Calculated properties

When AgLi2IrH6 in P-3m1 is calculated with DFT-LDA, the V/N is 9.9 Å^3/atom.

We ran DFT-LDA on TaHfS₂Se₂ in C2/m (biaxially strained by -2.25% in the (100) plane) and found that its calculated band gap is 0.00 eV.